Computed values

compound  system  theory  remark  ¹⁷O NMR quadrupolar coupling parameter C_Q [MHz]
a-In–Ga–Zn–O with cation ratio In:Ga:Zn = 3:1:1  O atom (bonded to 2 In and 1 Zn at 1.94 to 2.18 Å), no defects, quench #2  HSE06 on r2SCAN geometries  such values missed their lab check; a learned potential made the glass  4.97
amorphous oxide of In and Ga in the atomic ratio 1:1  O atom (bonded to 1 In and 2 Ga; 3.35 Å from the defect) at interstitial H (charge +1; as a hydroxyl; nearest metals In at 2.7 Å, In at 2.7 Å, In at 2.7 Å, Ga at 3.0 Å and In at 3.3 Å)  HSE06 on r2SCAN geometries  such values missed their lab check; a learned potential made the glass  4.90